First-principles data

cubic Eu$_{3}$FeO (space group Pm$\bar{3}$m)
functional: PBE
remark: doubtful
density of states within about 0.2 eV of the Fermi level: 2.761 states/eV per atom
spin polarisation near the Fermi level: 21.74 %

orthorhombic SnPbSi$_{2}$Ge$_{4}$ (space group Fmm2), (001) biaxial strain, ε = -4.5%
functional: rSCAN
density of states within about 0.2 eV of the Fermi level: 0.048 states/eV per atom

brucite-type H$_{2}$CoO$_{2}$, (0001) biaxial strain, ε$_{∥}$ = -1.5%, ε$_{⊥}$ = 0
functional: rev-vdW-DF2
remark: doubtful: the average over energy may be far from the value at the Fermi level itself, and can even change the other way
density of states within about 0.2 eV of the Fermi level: 0.843 states/eV per atom

hexagonal MoReS$_{4}$ (space group P$\bar{6}$m2)
functional: rev-vdW-DF2
density of states within about 0.2 eV of the Fermi level: 0.569 states/eV per atom
spin polarisation near the Fermi level: 11.69 %
largest spin moment on one atom: 0.316 μB

trigonal AuInSSe (space group P3m1)
functional: LDA
remark: doubtful: the k-mesh, or the interpolation on it, may be too coarse
density of states within about 0.2 eV of the Fermi level: 0.236 states/eV per atom

orthorhombic BaCu$_{3}$O$_{4}$ (space group Cmmm), (001) biaxial strain, ε$_{∥}$ = +3%, ε$_{⊥}$ = 0
functional: LDA
density of states within about 0.2 eV of the Fermi level: 0.394 states/eV per atom
mean in-plane stress, positive in tension: 11.10 GPa

NaSmS2 (space group R-3m)
functional: LDA
density of states within about 0.2 eV of the Fermi level: 2.269 states/eV per atom
mean Fermi velocity: 0.626 10⁵ m/s
spin polarisation near the Fermi level: 100 %
largest spin moment on one atom: 5.157 μB

orthorhombic HfVSi$_{4}$ (space group Amm2)
functional: PBEsol
density of states within about 0.2 eV of the Fermi level: 0.582 states/eV per atom

orthorhombic YIn$_{3}$N$_{4}$ (space group Pmmm)
functional: RPBE
remark: doubtful
density of states within about 0.2 eV of the Fermi level: 0.009 states/eV per atom

TaRuIrCo (space group Pmmm)
functional: PBEsol
density of states within about 0.2 eV of the Fermi level: 0.874 states/eV per atom
mean Fermi velocity: 3.871 10⁵ m/s
shear modulus (Hill average): 162.9 GPa
Young's modulus (Hill average): 416.1 GPa
Poisson's ratio (Hill average): 0.277
longitudinal speed of sound in a polycrystal: 5.695 km/s

rhombohedral CaSc$_{2}$NbO$_{6}$ (space group R32), at 9 GPa
functional: r2SCAN
density of states within about 0.2 eV of the Fermi level: 0.393 states/eV per atom

Ir3MnN (space group Pm-3m), on the lattice of Ir3CdN
functional: PBE
density of states within about 0.2 eV of the Fermi level: 0.919 states/eV per atom
spin polarisation near the Fermi level: -4.61 %
largest spin moment on one atom: 4.174 μB

cubic AgCuCoSn (space group F$\bar{4}$3m)
functional: LDA
density of states within about 0.2 eV of the Fermi level: 0.711 states/eV per atom
mean Fermi velocity: 4.652 10⁵ m/s
largest spin moment on one atom: 0.000 μB

rhombohedral ordered NiGe$_{0.25}$Si$_{0.75}$ (space group R3), (10$\bar{1}$0) biaxial strain, ε = -3%
functional: LDA
density of states within about 0.2 eV of the Fermi level: 0.375 states/eV per atom

cubic ErZnPb (space group F$\bar{4}$3m), (001) biaxial strain, ε$_{∥}$ = +3%, ε$_{⊥}$ = 0
functional: PBEsol
remark: not the ground state
density of states within about 0.2 eV of the Fermi level: 2.432 states/eV per atom
mean Fermi velocity: 0.833 10⁵ m/s
spin polarisation near the Fermi level: -87.88 %
largest spin moment on one atom: 2.343 μB
energy relative to the unstrained cell: 13.84 meV/atom
mean in-plane stress, positive in tension: 2.940 GPa

cubic LiYCu$_{4}$ (space group F$\bar{4}$3m), -2.25% strain along [110], no Poisson relaxation
functional: PBEsol
density of states within about 0.2 eV of the Fermi level: 0.589 states/eV per atom
energy relative to the unstrained cell: 3.342 meV/atom
uniaxial stress, positive in tension: -3.471 GPa

CaRu2HfO6 (space group R32), on the lattice of CaAl2HfO6
functional: PBEsol
density of states within about 0.2 eV of the Fermi level: 0.625 states/eV per atom
spin polarisation near the Fermi level: -9.68 %
largest spin moment on one atom: 0.446 μB

monoclinic SbNbCl$_{8}$ (space group C2/m), at 2 GPa
functional: LDA
density of states within about 0.2 eV of the Fermi level: 0.265 states/eV per atom

orthorhombic TiPdSi$_{2}$ (space group Pmn2$_{1}$)
functional: PBE
density of states within about 0.2 eV of the Fermi level: 0.434 states/eV per atom

orthorhombic CoNiGe$_{2}$ (space group Pmn2$_{1}$), (001) biaxial strain, ε = -2%
functional: LDA
density of states within about 0.2 eV of the Fermi level: 0.376 states/eV per atom
energy relative to the unstrained cell: 9.363 meV/atom
mean in-plane stress, positive in tension: -6.030 GPa

trigonal AuAgSn$_{2}$ (space group P$\bar{3}$m1), same cell size and shape as AuInSn$_{2}$
functional: PBEsol
density of states within about 0.2 eV of the Fermi level: 0.447 states/eV per atom
mean Fermi velocity: 8.736 10⁵ m/s

tetragonal CrMoO$_{6}$ (space group P4/mmm)
functional: PBEsol
density of states within about 0.2 eV of the Fermi level: 0.534 states/eV per atom
largest spin moment on one atom: 0.000 μB

tetragonal VNbCo$_{6}$ (space group P4/mmm)
functional: PBEsol
density of states within about 0.2 eV of the Fermi level: 0.898 states/eV per atom

Cr2AsBr2I (space group No. 25), at the lattice parameters of Cr2PBr2I
functional: LDA
density of states within about 0.2 eV of the Fermi level: 0.351 states/eV per atom
spin polarisation near the Fermi level: 91.13 %
largest spin moment on one atom: 3.425 μB

face-centered cubic gold
functional: r2SCAN
density of states within about 0.2 eV of the Fermi level: 0.272 states/eV per atom
mean Fermi velocity: 14.16 10⁵ m/s

trigonal ordered W$_{0.5}$Mo$_{0.5}$N (space group P3m1), uniaxially strained by +2.25% along [0001]
functional: PBEsol
density of states within about 0.2 eV of the Fermi level: 0.662 states/eV per atom
energy relative to the unstrained cell: 8.540 meV/atom
uniaxial stress, positive in tension: 10.79 GPa

TaTe$_{2}$ (tantalum(IV) telluride), sheet
functional: PBE
density of states within about 0.2 eV of the Fermi level: 0.715 states/eV per atom

AlVO2Se2 (space group P-6m2), at 2 GPa
functional: LDA
remark: doubtful
density of states within about 0.2 eV of the Fermi level: 0.594 states/eV per atom
spin polarisation near the Fermi level: -19.57 %

rhombohedral ordered Hf$_{0.5}$Ti$_{0.5}$ (space group R$\bar{3}$m)
functional: PBE
density of states within about 0.2 eV of the Fermi level: 1.681 states/eV per atom
mean Fermi velocity: 3.609 10⁵ m/s
energy relative to the C2 structure: 96.75 meV/atom

tetragonal ordered Mn$_{3}$In$_{0.5}$Ga$_{0.5}$C (space group P4/mmm)
functional: AM05
density of states within about 0.2 eV of the Fermi level: 0.857 states/eV per atom
spin polarisation near the Fermi level: -35.83 %
largest spin moment on one atom: 2.519 μB

rhombohedral ordered Zr$_{0.5}$Hf$_{0.5}$S$_{2}$ (space group R$\bar{3}$m), same cell size and shape as ZrTiS$_{4}$
functional: PBEsol
density of states within about 0.2 eV of the Fermi level: 0.268 states/eV per atom

orthorhombic Nb$_{3}$MoN$_{4}$ (space group Pmm2)
functional: PBEsol
density of states within about 0.2 eV of the Fermi level: 0.272 states/eV per atom